First-principles data

Formula  Symmetry  System  Functional  Remark  Result
Zr5B4  R-3m  -  MACE-MPA-0 (machine-learned potential)  -  incompressibility 120 GPa
monoclinic Ag2CO3  -  [001] axis strained uniaxially by +2%  evGW@r²SCAN  -  computed direct band gap 3.661 eV
As2SnTeSe4  P1, triclinic  with the lattice vectors of Sb2SnTeSe4  DFT-r2SCAN  doubtful  electron effective mass 0.65 m_0
CsCoC4O4  I-4, tetragonal  biaxially strained by -1% in the (001) plane  DFT-r2SCAN  -  computed direct band gap 4.204 eV
monoclinic NbTe2  C2/m  +2.25% uniaxial strain along [010], other dimensions held  DFT (LDA)  -  average DOS within approximately ±0.2 eV of the Fermi level 0.417 states/eV per atom; strain energy per atom 4.670 meV per atom; stress along the uniaxial loading direction (positive for tension) 2.559 GPa
HfZr5S6  P-62m, hexagonal  -  TM  -  computed energy gap 0.00 eV
La8Sb3As2S3  C2/m, monoclinic  [001] axis strained uniaxially by +0.5%  optB88-vdW  -  computed energy gap 0.00 eV
MnPtCu2  P4/mmm, tetragonal  -  DFT-HSE06  -  average DOS within approximately ±0.2 eV of the Fermi level 0.160 states/eV per atom; electron spin polarization in an energy window around E_F -4.95 %; maximum spin magnetic moment on a single atom 4.345 μB
Xe  P63/mmc, hexagonal  under 4 GPa  rVV10  -  cell volume per atom 41.3 A^3/atom
SbS2H  R3m  -  DFT-r2SCAN  doubtful: it includes the strain energy of another functional's geometry  ΔH_f 0.49 eV per atom
RbCrS2O8  P-3, trigonal  +3.6% shear, axes [0001] and [1-100]  DFT-PBEsol  doubtful  electron effective mass 5.77 m_0
Co2Pt3  C2/m, monoclinic  -  MS0  doubtful: it includes the strain energy of another functional's geometry  ΔH_f -0.25 eV per atom
ordered CuSnP1.5Sb0.5  C2, monoclinic  -  DFT-r2SCAN  -  cell volume per atom 22.9 A^3/atom
Fe4Ga3Ge  R3, rhombohedral  -  MACE-MPA-0 (machine-learned potential)  -  C44 48.15 GPa; Poisson's ratio from the Hill-averaged bulk and shear moduli 0.367; longitudinal acoustic velocity (polycrystalline average) 4.921 km/s; transverse wave speed c_T in a polycrystalline solid 2.254 km/s; Debye temperature from elastic wave velocities 318.8 K
Ga3Al3Sb2PAs3  Cm, monoclinic  [100] axis strained uniaxially by -3%  vdW-DF3-opt2  -  computed direct band gap 0.868 eV
Na2CN2  C2/m, monoclinic  under biaxial strain of +2% in the (001) plane, other dimensions fixed  PET-OMat-S (machine-learned potential)  -  strain energy per atom 2.917 meV per atom; direction-averaged in-plane stress σ_ip (positive for tension) 1.644 GPa